Calculated properties

r2SCAN+rVV10 predicts that Co$_{2}$Si (001) [Pnma] on MgPdF$_{6}$ (01-12) [R-3] (remark: this method failed a lab check: work of separation) has an ideal work of separation (W$_{sep}$) of 2.88 J/m2.